Computed values

Crystal; System; Method; Remark; Dissociation energy at 0 K [eV]
gas-phase dissociation InMe2(NHtBu)⁻ → InMe(NHtBu)⁻ + CH3; -; ωB97M-V//ωB97X-D3(BJ); not checked against measurements; 1.46
AsS2⁺(g) dissociating from its rearranged geometry to AsS(g) and S⁺(g); -; ωB97M-V//ωB97X-D3(BJ); not checked against measurements; 5.20
the gas-phase dissociation Zn(NEt2)⁺ → Zn⁺ + NEt2; -; ωB97M-V//ωB97X-D3(BJ); "not checked against measurements; the ion is at best metastable"; 2.72
gas-phase dissociation Mo(EtCp)(CO)2(NO)⁻ → Mo(CO)2(NO) + EtCp⁻; -; ωB97M-V//ωB97X-D3(BJ); "not checked against measurements; the double hybrid and the other functionals disagree"; 4.29
the gas-phase dissociation CF3CH2CF3⁻ (rearranged) → CF3CH2 + CF3⁻; parent molecule: 1,1,1,3,3,3-hexafluoropropane; ωB97M-V//ωB97X-D3(BJ); "not checked against measurements; the ion is at best metastable"; 1.85
CrBr2⁻(g) → CrBr⁻(g) + Br(g); -; ωB97M-V//ωB97X-D3(BJ); "not checked against measurements; a ground state's spin is unsure"; 4.69
gas-phase dissociation AlH2(OtBu)⁻ → AlH(OtBu)⁻ + H; -; ωB97M-V//ωB97X-D3(BJ); "not checked against measurements; the ion is at best metastable"; 2.42
loss of Cl⁺ from gas-phase MoF5Cl⁺ leaving neutral MoF5; -; ωB97M-V//ωB97X-D3(BJ); not checked against measurements; 3.34
the gas-phase dissociation Zn(OH)(Me-amd)⁻ → Zn(Me-amd) + OH⁻; Me-amd: N,N'-dimethylacetamidinato; ωB97M-V//ωB97X-D3(BJ); "not checked against measurements; the ion is at best metastable; a dipole-bound anion wouldn't show in this basis"; 2.27
the gas-phase dissociation SnFBr3⁻ → SnFBr2⁻ + Br; -; ωB97M-V//ωB97X-D3(BJ); not checked against measurements; 1.48
gas-phase fragmentation pathway [AgCl]⁻ → [Cl]⁻ + Ag; -; ωB97M-V//ωB97X-D3(BJ); not checked against measurements; 1.15
loss of F⁺ from gas-phase SbFBr⁺ leaving neutral SbBr; -; ωB97M-V//ωB97X-D3(BJ); not checked against measurements; 13.39